A neutral Br-on-Hg antisite defect (Br_Hg) in silver tetrabromomercurate(II) (space group I-42m) (35-site supercell, all Δμ = 0 relative to the elemental phases) was studied in PBEsol, where its E_form equals 1.70 eV.
A neutral In vacancy (site 1 of 2) in Y12In3Al (space group P4/mmm) (32-atom cell, from the pure elements) was studied in mBEEF (remark: doubtful: it includes the strain energy of another functional's geometry), where its E_form equals 3.99 eV.
Within BEEF-vdW, a neutral O vacancy (1-fold site) in PbTiO3 (space group P21/m) (30-atom cell, from the pure elements) (remark: doubtful: it includes the strain energy of another functional's geometry) is found to have an E_form of 4.79 eV.
Within optB88-vdW, a neutral S-on-Te antisite defect (S_Te) in MgCdSTe (space group Pmm2) (32-site supercell, all Δμ = 0 relative to the elemental phases) (remark: doubtful: it includes the strain energy of another functional's geometry) is found to have an E_form of -1.12 eV.
A neutral Pt-on-In antisite defect (Pt_In) (next to 12 Pt) in Pt11In5 (space group P2/m) (supercell size: 32 atoms, chemical potential limit: Pt-rich) was studied in GAM (remark: doubtful: it includes the strain energy of another functional's geometry), where its E_form equals 0.51 eV.
Within r²SCAN, a neutral Y-on-Au antisite in Y4AuAg3 (space group P4/mmm) (32-atom cell, from the pure elements) is found to have an E_form of 3.34 eV.
Within r²SCAN, a neutral vacant Ga site (Va_Ga) (site 3 of 3) in In5Ga3P4As4 (space group Cm) (32-site supercell, all Δμ = 0 relative to the elemental phases) is found to have an E_form of 3.89 eV.
A neutral vacant Li site (Va_Li) in a sheet of LiZnCl3 (40-site supercell, all Δμ = 0 relative to the elemental phases) was studied in r²SCAN, where its E_form equals 5.30 eV.
A neutral Ir-on-In antisite defect (Ir_In) (site 1 of 2) in IrIn8O8 (space group I4/mmm) (34-site supercell, all Δμ = 0 relative to the elemental phases) was studied in PBEsol, where its E_form equals 4.19 eV.
Within HSE06, a neutral O vacancy in UV2O6 (space group P-31m) (27-atom cell, from the pure elements) (remark: doubtful: it includes the strain energy of another functional's geometry) is found to have an E_form of 3.00 eV.
Within r²SCAN, a neutral vacant N site (Va_N) (site 4 of 6) in Ga4N3As (space group Pm) (32-site supercell, all Δμ = 0 relative to the elemental phases) is found to have an E_form of 3.18 eV.
A neutral vacant Al site (Va_Al) (next to 6 Al and 6 Nb) in TiNbAlN (space group P-6m2) (32-site supercell, all Δμ = 0 relative to the elemental phases) was studied in vdW-DF2 (remark: doubtful: it includes the strain energy of another functional's geometry), where its E_form equals 2.46 eV.